Simulation summary

We ran r2SCAN+rVV10//rev-vdW-DF2 on the reaction Al(N(CH3)2)I2* → AlI2* + N(CH3)2* on Al/Cu-terminated θ-CuAl2(101) (remark: this method puts whole depositions too far uphill) and found that its reaction energy at infinite separation of the adsorbed species is 0.37 eV.
We ran ωB97X-D3(BJ) on the reactant complex of the gas-phase protolysis Ta(OH)I4 + H2O → Ta(OH)2I3 + HI (singlet) and found that its r(H–I) for the bond made in the reaction is 2.90 Å and its Mayer bond order for the hydrogen–iodine bond established in the course of the reaction is 0.00.
We ran HSE06 on r2SCAN+rVV10 geometries on the polar Pca2₁ phase of HfO2 with 12.5 cat.% Sc and 6.25 cat.% W (zero stress, single Hf26Sc4W2O64 SQS, homogeneous polarization switching via Pbcm, O ions crossing the cation planes) and found that its calculated band gap E_g (at the transition state) is 3.58 eV.
When a single NO molecule on freestanding graphene with a pore formed by removing one six-carbon ring and capping each of the 6 edge atoms with one H is calculated with RPBE-D3(0) on r2SCAN+rVV10 geometries (remark: r2SCAN+rVV10 missed its lab check on the few such cases measured; a lower site may be missing; partly strain, at r2SCAN+rVV10's lattice constant), the translocation barrier measured from the physisorption minimum is 1.37 eV.
We ran rev-vdW-DF2 on Zn(C2H5)2(ads) → Zn(C2H5)(ads) + C2H5(ads) on Ir(111) at an acac precoverage of 3.1 nm⁻² (1.61 nm² cell, acac: acetylacetonate) (remark: this method missed its lab check on clean surfaces' barriers; the layer has a lower arrangement that the search missed; the layer rearranges into a higher form than its reference, and a lower one may exist; the search may have missed a lower arrangement of the layer; getting through the layer probably has a higher barrier; it binds differently on the clean surface; the clean surface's cell may differ in width) and found that its change in apparent activation energy relative to the clean surface, both measured from the gas phase is 1.89 eV.
We ran r²SCAN on potassium at the tantalum position (K_Ta) in NTa (P-6m2) (rich limits from the elemental reference phases or the onset of spontaneous vacancy formation, neglecting secondary compound phases) (remark: not checked against measurements; a structure wasn't relaxed in its final electronic state) and found that its heat of solution of bulk potassium at the Ta-rich limit is 7.05 eV and its heat of solution of bulk potassium at the N-rich limit is 4.40 eV.
When initially bare RuAl(110), after adsorbing 16.0 Cl per nm² (1.00 nm² cell) is calculated with r2SCAN+rVV10 (remark: a rebuilt layer, which a real surface needn't reach; r2SCAN+rVV10's magnetism here may be an artefact), the back bonds broken per computational cell is 33.
When gaseous CoCp(NCMe) (name: (acetonitrile)(cyclopentadienyl)cobalt) is calculated with G0W0@ωB97X-D3(BJ)//ωB97X-D3(BJ) (remark: not checked against measurements; a ground state's spin is unsure), the ionization energy of occupied level 13, counted from the highest, degenerate levels grouped is 12.7 eV, the ionization energy of occupied level 14, counted from the highest, degenerate levels grouped is 12.8 eV, the ionization energy of occupied level 15, counted from the highest, degenerate levels grouped is 12.8 eV, the ionization energy of occupied level 16, counted from the highest, degenerate levels grouped is 12.8 eV, the ionization energy of occupied level 17, counted from the highest, degenerate levels grouped is 13.5 eV and the ionization energy of occupied level 18, counted from the highest, degenerate levels grouped is 13.5 eV.
We ran r2SCAN+rVV10 on the reaction O-H* + Sb(NMe2)3 → O-Sb(NMe2)2* + HNMe2 (first ligand exchange) on α-cristobalite SiO2(101) with 4.9 single Si-OH groups per nm² (1.63 nm² surface cell) and found that its transition-state Bader charge of the reacting O atom is -1.54 e, its transition-state Bader charge of the reacting H atom is 0.58 e, its transition-state Bader charge of the reacting Sb atom is 1.61 e and its transition-state Bader charge of the reacting N atom is -1.21 e.
When the band of the antisymmetric Si-C stretch of CH3 bonded to Si (mixed with the rock of CH3 bonded to Si; one mode per cell) at the reacting site after the step SiMe3(NMe2) → SiMe3* + NMe2* on bare Au(111) (1.2 nm² cell) is calculated with r2SCAN+rVV10 (remark: not checked against measurements; the real surface's full reconstruction is left out; the product may have lower forms), the IR intensity per cell with the field normal to the surface is 0.0 km/mol.
We ran HSE on a carbon–vacancy defect pair (C_O–V_O) in α-Al2O3 (R-3c) (total magnetic moment 1 μB for q = -1 and 0 μB for q = -2, metastable configuration at q = -1) (remark: such values missed their lab check) and found that its FWHM at 0 K of the luminescence from electron capture by a centre of charge -1 is 0.74 eV and its full width at half maximum of the emission band at 0 K for hole capture at charge -2 is 0.70 eV.
We ran HSE06 on r2SCAN geometries on diamond (Fd-3m) with As on 3.12% of the C sites (5.5×10²¹ cm⁻³) (periodic array of neutral dopants, at the undoped r2SCAN lattice, no spin-orbit coupling) (remark: not checked against measurements) and found that its Fermi level position above the CBM (pristine host, same electron density, compensating jellium) is 0.670 eV.
When the band of the N-H stretch of hydrogen-bonded NH2 bonded to Si (the higher in wavenumber of 2 such; one mode per cell) at the reacting site before the step N-H* + N-Hf(NH2)3* → (N)2Hf(NH2)2* + NH3 (earlier: HfCl4 binds at N-H and loses Cl as HCl, then NH3 replaces the grafted group's Cl with NH2, releasing HCl (three times)) on β-Si3N4(0001) with 6.0 NH2 and 6.0 NH per nm² (1.5 nm² cell) is calculated with r2SCAN+rVV10 (remark: such values missed their lab check in r2SCAN+rVV10), the wave number (harmonic) is 3338 1/cm and the vibrational wavenumber in the harmonic approximation with hydrogen exchanged for deuterium is 2426 1/cm.
When lithium at the hafnium position (Li_Hf) in CdI2-type HfS2 is calculated with r2SCAN+rVV10 with HSE06 band edges, the (−1/−3) defect level above the top of the valence band is 0.66 eV and the (−1/−3) defect level below the bottom of the conduction band is 1.19 eV.
When HfO2/Ge(001) interface with a nearby oxygen vacancy (0.4 Å into the amorphous HfO2 from interface 1, the upper (001) face of Ge against HfO2, at a site bonded to 2 Ge + 1 Hf, Fermi level at the VBM of Ge, against O2 molecules) is calculated with r²SCAN (remark: one site in one model; a nearby site is lower; a lower state of another sort isn't counted; includes a wider rearrangement of the stack; a lower structure may be missing; a broken-symmetry spin state; not checked against measurements), the formation energy of the +2 charge state is 3.95 eV.
When boron at the beryllium position (B_Be) in wurtzite BeO (total magnetic moment 0 μB for q = +1 and 1 μB for q = 0) is calculated with DD-r2SCAN (remark: one charge is never the lowest (negative U); one vibration describes it poorly; such values missed their lab check), the S (q = +1, from the q = 0 geometry) is 36, the effective phonon energy ħΩ in charge state +1, along the +1/0 configuration coordinate is 110 meV, the effective phonon energy ħΩ in charge state 0, along the +1/0 configuration coordinate is 76 meV and the full width at half maximum of the emission band at 0 K for hole capture at charge 0 is 1.00 eV.
When the 13 non-hydroxyl O atoms (those within 4 Å of the defect) at interstitial H (charge +1; as a hydroxyl; nearest metals Zn at 2.3 Å, Zn at 2.4 Å, Zn at 2.8 Å, Zn at 2.8 Å and Zn at 2.8 Å) in amorphous indium-zinc oxide (1:5 In:Zn) is calculated with r²SCAN (remark: not checked against measurements; a learned potential made the glass; without the cell's charged background, about 0.2 eV higher per unit of positive charge), the average initial-state O 1s core-level binding energy shift relative to the same atoms in the defect-free structure is 0.08 eV.
We ran PBE0-D3(BJ) on r2SCAN+rVV10 geometries on the reaction P=O + HCl → P(Cl)-OH of one molecule with one P=O bond in Si32P4O74 supercell representing PSG with Si/P = 8 (at one typical double bond, 1.45 Å long, between O bonded to 1 P in all and the attacked P, whose O ligands lie at 1.45, 1.55, 1.55 and 1.59 Å) (remark: barely checked against measurements; the glass is a bond-switching model; probably about 0.2 eV too low, to judge by coupled cluster on molecules) and found that its transition-state energy relative to the gas-phase molecule and pristine glass is 1.24 eV and its reaction barrier measured from the molecule's most stable state beside the bond is 1.52 eV.
When the reaction SiH3Cl* → SiH2Cl* + H* on Si-terminated tetragonal WSi2(112) precovered with 12.9 O per nm² (1.24 nm² cell) is calculated with rev-vdW-DF2 (remark: not checked against measurements; the surface itself rearranges; it may split as it lands; may include a further rebuilding of the surface), the reaction energy at infinite separation of the adsorbed species is -0.15 eV.
We ran r2SCAN + T-matrix and Boltzmann transport on interstitial carbon (C_i) in zinc blende BN (-1 charge state with 1 unpaired e⁻, excluding scattering by free carriers) (remark: this method missed its lab check on dopants that give free carriers; the defect's scattering is probably a little low; leaves out scattering by the defect's spin or reorientation) and found that its critical defect concentration for a 10% drop in κ_L at room temperature is 5.3e+18 per cm³ and its critical defect concentration for a 50% drop in κ_L at room temperature is 8.5e+19 per cm³.
We ran r2SCAN-D4/SMD//B3LYP-D4 on aqueous-phase scission of the silicon–oxygen bond in Si(OH)2F-OSi(OH)3 (a molecular model for SiO2) by H3PO4 (no further explicit waters, etchant at 1 mol/L, associative path) (remark: this method missed its lab check) and found that its G(reactant complex) − G(separated reactants) at 25 °C is -5.9 kJ/mol, its G_rel of the 1st TS (forming Si–O bond, 25 °C, zero at separated reactants) is 23.8 kJ/mol, its ΔG(INT1, adduct) at 25 °C relative to separated reactants is 16.6 kJ/mol, its free energy of the hydrogen-transfer transition state TS2 with respect to the isolated reactants at 25 °C is 52.1 kJ/mol, its ΔG(IM2) relative to isolated reactants (adduct, T = 25 °C) is 50.9 kJ/mol and its ΔG(TS3, Si–O cleavage) vs. separated reactants at 25 °C is 53.4 kJ/mol.
We ran optB88-vdW//rev-vdW-DF2 on the reaction MoCp(CO)2(NO)* → MoCp(CO)2* + NO* on Mo(321) precovered with 10.8 NH per nm² (surface cell area 1.67 nm²) (remark: the same calculation in rev-vdW-DF2 missed its lab check on clean surfaces' barriers; the barrier may be far too high, as the path may not begin at the reactant's lowest pose; only an estimate, as no saddle converged; it binds differently on the clean surface; the clean surface's value is doubtful) and found that its change in apparent activation energy relative to the clean surface, both measured from the gas phase is 4.88 eV.
When the first transition state in the aqueous oxidation of the Si-Si bond of SiHF-Si on an edge of a ten-atom cage cut from silicon and capped with H, as on a (100) face (a cluster model of silicon) by ClO⁻ (3 further explicit waters, etchant at 1 mol/L, multistep oxidation; at this point: Si-O forms) is calculated with ωB97M-V/SMD//B3LYP-D4, the Si-Si WBO (bond to leaving group) is 0.96, the central Si atomic charge (IAO) is 0.76 e, the q_IAO(leaving Si) is 0.01 e and the Si-O Wiberg bond order (forming bond) is 0.10.
We ran HSE06 (relaxed in HSE06) + transition-state theory with r2SCAN prefactors on H interstitial in amorphous In-Ga-Sn-O (In:Ga:Sn = 4:1:1) (independent structural model 6 with 155 atoms) (remark: a learned potential made the glass; the activation energy is too high, to judge by measurements on In-Ga-Zn oxides) and found that its log10 of the defect diffusion coefficient in cm²/s for charge state +1 at 100 °C is -21.5, its log10 of the defect diffusion coefficient in cm²/s for charge state +1 at 200 °C is -17.1, its log10 of the defect diffusion coefficient in cm²/s for charge state +1 at 300 °C is -14.3 and its log10 of the defect diffusion coefficient in cm²/s for charge state +1 at 400 °C is -12.3.